First-principles data

When triclinic Zr3La4O12 [P-1] is calculated with r²SCAN shifted to the HSE06 gap, the lowest photon energy with direct absorption coefficient α_dir ≥ 1 μm⁻¹ is 5.55 eV, the calculated absorption onset energy minus bandgap is 0.34 eV, the lowest photon energy with direct absorption coefficient α_dir ≥ 10 μm⁻¹ is 6.00 eV, the direct absorption coefficient at 589 nm is 0.00 per μm and the limiting efficiency of a 0.5-micrometre-thick solar cell based on the direct absorption spectrum is 0.0 %.
When tetragonal CuThAsO [P4/nmm] is calculated with r²SCAN, the ε1 at 633 nm is 20 and the imaginary dielectric function ε2(633 nm) is 11.
When tetragonal NiZrAs2 [P4/nmm] is calculated with r²SCAN, the CIE 1976 lightness is 81, the CIELAB a* (+ red, − green) is 1, the color parameter b* is 1 and the C* value in CIELAB color space is 1.
We ran r²SCAN on Y2Mg3Ag4 [P-3m1] and found that its V/N is 21 Å^3/atom.
When trigonal Ni8Mn3Sc [P3m1] is calculated with r²SCAN, the mean net atomic charge of Sc from Bader analysis is 1.58 e, the mean net atomic charge of Mn from Bader analysis is 0.67 e and the mean net atomic charge of Ni from Bader analysis is -0.45 e.
We ran r²SCAN on BaSrAuGeSi2 [Fmmm] and found that its R(450 nm) is 41 %, its R(550 nm) is 44 %, its R(633 nm) is 42 % and its R(650 nm) is 41 %.
When hexagonal Al2Pt3Sr [P6/mmm] is calculated with r²SCAN, the calculated energy band gap is 0.0 eV.
We ran r²SCAN on SrLa2Ir [R-3m] and found that its magnetic moment per atom is 0.0 μB per atom.
We ran r²SCAN on monoclinic Sn3Rh2Ba2 [C2/m] and found that its volume-normalized absorption cross section of a small nanosphere in water (400–700 nm) is 19 μm²/μm³ and its volume-normalized absorption cross section of a small nanosphere in water (700–1350 nm) is 7.6 μm²/μm³.
When hexagonal Zn3NiNb2 [P6_3/mmc] is calculated with r²SCAN, the absorptive part of the interband relative permittivity at 0.5 eV is 87, the absorptive part of the interband relative permittivity at 0.75 eV is 61, the absorptive part of the interband relative permittivity at 1 eV is 52, the absorptive part of the interband relative permittivity at 1.25 eV is 37, the absorptive part of the interband relative permittivity at 1.5 eV is 29 and the absorptive part of the interband relative permittivity at 2 eV is 22.
We ran r²SCAN on orthorhombic Sn3Ag2Ca3 [Cmcm] and found that its calcium 3d density of states at the Fermi energy per eV per calcium atom is 0.29, its silver 4d density of states at the Fermi energy per eV per silver atom is 0.069, its tin 5s density of states at the Fermi energy per eV per tin atom is 0.018 and its tin 5p density of states at the Fermi energy per eV per tin atom is 0.57.
When tetragonal Ir6MoTa [P4/mmm] is calculated with r²SCAN, the tantalum 5d density of states at the Fermi energy per eV per tantalum atom is 0.35, the molybdenum 4d density of states at the Fermi energy per eV per molybdenum atom is 0.92 and the iridium 5d density of states at the Fermi energy per eV per iridium atom is 0.39.
We ran r²SCAN on orthorhombic InPd5 [Cmmm] and found that its mean net atomic charge of Pd from Bader analysis is -0.18 e and its mean net atomic charge of In from Bader analysis is 0.88 e.
We ran r²SCAN on orthorhombic SnNi2La [Pmma] and found that its R(450 nm) is 48 %, its R(550 nm) is 52 %, its R(633 nm) is 51 % and its R(650 nm) is 51 %.
When Ca3AuZn2 [P4/mmm] is calculated with r²SCAN, the hyperbolic window width is 0.00 eV and the average imaginary part of the interband relative permittivity (800–2500 nm) is 15.
We ran r²SCAN shifted to the HSE06 gap on trigonal Rb3PmB2O6 [P-3m1] and found that its n⊥c (λ = 589 nm) is 1.68 and its refractive index nc at 589 nm is 1.64.
When hexagonal Pd3BaSi2 [P6/mmm] is calculated with r²SCAN, the absorptive part of the interband relative permittivity at 0.5 eV is 40, the absorptive part of the interband relative permittivity at 0.75 eV is 50, the absorptive part of the interband relative permittivity at 1 eV is 27, the absorptive part of the interband relative permittivity at 1.25 eV is 14, the absorptive part of the interband relative permittivity at 1.5 eV is 11 and the absorptive part of the interband relative permittivity at 2 eV is 12.
When strontianite (strontium carbonate) [Pnma] is calculated with r²SCAN, the electron effective mass is 1.00 mₑ.
When tetragonal Al2Fe4Mn2C [P4/mmm] is calculated with r²SCAN, the manganese 3d density of states at the Fermi energy per eV per manganese atom is 1.00, the iron 3d density of states at the Fermi energy per eV per iron atom is 0.67, the aluminum 3p density of states at the Fermi energy per eV per aluminum atom is 0.21 and the carbon 2p density of states at the Fermi energy per eV per carbon atom is 0.32.
When the 237Np Mössbauer resonance in monoclinic NpO5As [C2/c] is calculated with r²SCAN, the Np Mössbauer shift δ (w.r.t. NpAl2) is -35 mm/s.
When trigonal TiHgTeO6 [P-31c] is calculated with r²SCAN shifted to the HSE06 gap, the n⊥c (λ = 589 nm) is 2.27 and the refractive index nc at 589 nm is 2.16.
When tetragonal PdRh2Fe [P4/mmm] is calculated with r²SCAN, the unscreened plasma frequency is 3.44 eV, the rms electron group velocity at EF is 2.30 ×10⁵ m/s, the bulk resistivity × electron mean free path is 11.2 ×10⁻¹⁶ Ω m², the lowest free-carrier plasma energy is 3.04 eV, the maximum plasma frequency is 3.62 eV and the best-axis ρλ is 10.3 ×10⁻¹⁶ Ω m².
When Zr3IrPt2Al3 [P-62m] is calculated with r²SCAN, the Al quadrupolar coupling constant CQ (absolute value) is 4.91 MHz and the highest nuclear quadrupole resonance frequency of aluminum is 1.36 MHz.
When monoclinic titanium oxysulfate (TiO(SO4)) [C2/c] is calculated with r²SCAN, the C11 is 148 GPa, the C12 is 59.8 GPa, the C13 is 38.6 GPa, the C22 is 171 GPa, the C23 is 53.1 GPa and the C33 is 141 GPa.